indium scandium nitride (In2ScN3) [P-3m1, trigonal]; GW (G₀W₀@PBEsol); calculated E_gap 1.90 eV
zirconium molybdenum silicide (ZrMoSi2) [R-3m, rhombohedral]; DFT (r2SCAN) (remark: without LO-TO splitting); ω_max(Γ) 358 cm-1
CsCl-type LaIn [Pm-3m]; DFT-LDA; DOS near E_F (about ±0.2 eV) 0.635 states/eV per atom; average electron speed at the Fermi level 3.154 10⁵ m/s; G_VRH 21.38 GPa; Young's modulus (Voigt–Reuss–Hill average) 57.22 GPa; C11 69.11 GPa; C12 53.96 GPa
half-Heusler ScPtSb [F-43m]; DFT (PBEsol); VRH Poisson's ratio 0.297; longitudinal wave speed c_L in a polycrystal 4.628 km s⁻¹; polycrystalline transverse sound velocity 2.487 km s⁻¹; Debye temperature from elastic wave velocities 299.9 K
CaZn2Sb2 [P-3m1]; PW91; DOS near E_F (about ±0.2 eV) 0.038 states/eV per atom
half-Heusler VCoSn; DFT (PBEsol); CBM effective mass 0.40 m_e
scandium aluminum nitride (ScAl2N3) [I-4m2, tetragonal]; PET-OMat-S (machine-learned potential) (remark: without LO-TO splitting); ω_max(Γ) 728 cm-1
antifluorite Li2Se; hybrid DFT (HSE06); calculated E_gap 3.85 eV